Calculated properties

the gas-phase dissociative ionization e⁻ + MoCl4Br → MoCl3Br + Cl⁺ + 2 e⁻ was studied in CCSD(T)//ωB97X-D3(BJ) (remark: not checked against measurements; some of this molecule's thresholds have a large triples correction), where its thermodynamic threshold (T = 0 K) equals 14.76 eV. Within HISS + one-dimensional multiphonon theory with HSE06 coupling, a Zr-on-Mg substitution (ZrMg) in periclase (MgO) (total spin moment of 0 μB in the +2 charge state and 1 μB in the +1 charge state) (remark: the carrier changes its orbital on the way; from an extrapolated curve; other routes probably dominate; such values missed their lab check badly, and real capture can be far faster) is found to have a direct NMP electron capture cross section, 300 K, charge state +2 of 9.2e-19 cm². the reaction Co(iPr-amd)2* → Co(iPr-amd)* + iPr-amd* on Co/Si-terminated CoSi(100) precovered with 5.1 Cl per nm² (1.56 nm² cell, iPr-amd: N,N'-diisopropylacetamidinate) was studied in harmonic transition-state theory on RPBE//rev-vdW-DF2 (remark: includes a transfer of charge that depends on the cell, and is probably overstated; the surface itself rearranges; the layer rearranges into a higher form than its reference, and a lower one may exist; a lower path may have been missed; no saddle was found on the path; may be too fast, as any rise to the separated fragments isn't counted; may be bound too weakly, as this method favours another spin), where its log10 of the forward rate coefficient in s⁻¹ at 200 °C equals -48.5, its log10 of the forward rate coefficient in s⁻¹ at 300 °C equals -38.7 and its log10 of the forward rate coefficient in s⁻¹ at 400 °C equals -31.8. Within HSE06 ΔSCF on r2SCAN+rVV10 geometries, a surface O atom (bonded to 3 Al, and to Hf of the adsorbate; 1.9 Å below the adsorbate-free surface's top heavy atom) beside intact adsorbed Hf(OiPr)4 on amorphous Al2O3 with 7.2 OH per nm² (coverage 0.45 per nm²) (remark: its lab check passed, but had no case like this; one small patch, and a learned potential made the glass; the surface is metastable, as it has a lower form) is found to have a binding energy Eb of the oxygen 1s level with respect to the vacuum level of the surface without adsorbates (calibrated to one measured line) of 535.73 eV and an O 1s binding energy shift relative to the substrate peak of -0.26 eV. aqueous-phase rupture of the Zr–N linkage in Zr(OH)3-NHZr(OH)3, a molecular model of surface-oxidised zirconium nitride, by H2O2 whose O–O bond stays unbroken (3 additional explicit water molecules, 1 M etchant, pathway in which the metal first binds the incoming group) was studied in r2SCAN-D4/SMD//B3LYP-D4 (remark: this method missed its lab check; the metal has fewer neighbors than in many solids, so may react far more easily than its film; the metal may hold too few waters; ωB97M-V's barriers on metals are below measured ones; forms with a further bridge, which can be much lower, were left out), where its log10 of the Eyring rate constant per bond (s⁻¹) at 25 °C and 1 M etchant equals 3.8. Mg on Hf's site next to Zr on Hf's site in monoclinic HfO2 [P21/c] (charge -2, atom: Zr with 7 O at 1.99 to 2.32 Å, part of the defect) was studied in PBEsol ΔSCF on r2SCAN geometries (remark: such values missed their lab check, which had only other elements), where its Zr 3d core-level binding energy shift relative to substitutional Zr on the Hf site in charge state 0 equals -0.49 eV. A Zn atom (bonded to 4 O; 3.67 Å from the defect) at an O vacancy holding two H (charge 0; as two H on metals; the missing O was bonded to 4 Zn; nearest metals Zn at 2.0 Å, Zn at 2.1 Å, Zn at 2.4 Å, Zn at 2.8 Å and Zn at 2.9 Å) in amorphous Ga-Zn-O with Ga:Zn = 1:5 was studied in DFT (r2SCAN) (remark: such values missed their lab check; a learned potential made the glass; includes a lasting rearrangement of the glass), where its QCC C_Q for Zn-67 equals 20.2 MHz and its electric field gradient asymmetry parameter equals 0.60. Within RPBE//rev-vdW-DF2, SiF3I on the Si-terminated ZrSi2(021) surface (axes c < a < b) (remark: the same calculation in rev-vdW-DF2 missed its lab check) is found to have an Ead (negative = bound) of 0.21 eV and an E_form using HF, SiH4, HI and H2 gases as references of -3.77 eV. the reaction EtCpH* → (EtCp)* + H* on Al-terminated NiAl(100) (EtCpH: 1-ethylcyclopentadiene) was studied in RPBE//rev-vdW-DF2 (remark: not checked against measurements), where its surface reaction energy ΔE, each adsorbate in its own cell equals -0.24 eV. the aqueous-phase intermediate of the oxidation of In(OH)2(H2O)-AsH2, an InAs cluster model, at its In-As bond by H2O2 (3 further explicit waters, etchant at 1 mol/L, multistep oxidation; at this point: with the bond whole and no new group other than water on the metal after the oxidant has split) was studied in ωB97M-V/SMD//B3LYP-D4, where its Wiberg bond index of the In–As bond to the leaving group equals 0.45, its IAO atomic charge at the In centre equals 1.48 e and its charge of the departing As atom in the intrinsic atomic orbital basis equals 0.74 e. Within HSE06-D3(BJ)//r2SCAN+rVV10 with a ωB97M-V cluster correction, the etch step (*O)3SnF + HF(g) → (*O)2SnF2···*OH (HF adding across the Sn-O back bond; Sn in place of the reacting Si atom) on α-cristobalite SiO2(101) surface with 4.9 single silanols/nm² (A_cell = 1.63 nm²) (remark: r2SCAN+rVV10 missed its lab check on barriers; the product has a lower form) is found to have a back-reaction barrier of 0.58 eV. A Cr-on-Si substitution (CrSi) in sinoite (Si2N2O) (total spin moment of 3 μB in the -1 charge state and 4 μB in the -2 charge state) was studied in DD-r2SCAN + one-dimensional multiphonon theory with HSE06 coupling (remark: depends on where the coupling is taken; such values missed their lab check badly, and real capture can be far faster), where its direct NMP electron capture cross section, 300 K, charge state -1 equals 4.1e-21 cm². Within B3LYP-D4/C-PCM with no outer waters, [Sn(C2O4)(OH)3(H2O)]⁻ in aqueous solution (distorted octahedral, singlet, ligand bound by 2 carboxyl O; ligand, in any protonation state: oxalate) is found to have an O–H distance for the bond involving the most positive hydrogen atom of 0.973 Å, a zero-point vibrational energy (ZPVE) of 233.9 kJ/mol and a coordination number of Sn of 6. CuI [F-43m] (in tension along [100], other stresses relaxed) was studied in DFT (PBEsol) (remark: past the first instability in r2SCAN), where its true stress at 45% tensile strain equals 14.5 GPa, its true stress at 47.5% tensile strain equals 14.9 GPa, its true stress at 50% tensile strain equals 15.3 GPa, its true stress at 52.5% tensile strain equals 15.6 GPa, its true stress at 55% tensile strain equals 15.8 GPa and its true stress at 57.5% tensile strain equals 15.9 GPa. Within ωB97X-D3(BJ), the reactant adduct in the vapor-phase protolysis step RhF6 + HCOOH → Rh(HCOO)F5 + HF (multiplicity = 4) is found to have a Rh–F distance (bond broken in the reaction) of 2.04 Å, a Rh-F Mayer bond order (bond broken by the reaction) of 0.40, a H–O distance (bond broken in the reaction) of 1.31 Å, a H-O Mayer bond order (bond broken by the reaction) of 0.36, a Rh-O bond distance (bond that forms during the reaction) of 3.66 Å and a Mayer bond order of the Rh–O bond formed in the reaction of 0.00. La- and P-codoped o-HfO2 (Pca2₁), La at 6.25% and P at 6.25% of the cation sublattice (zero stress, one Hf28La2P2O64 special quasirandom structure (SQS)) was studied in r2SCAN+rVV10 (remark: not checked against measurements; the polar phase is strongly distorted), where its calculated energy gap (counting any defect levels) equals 4.70 eV.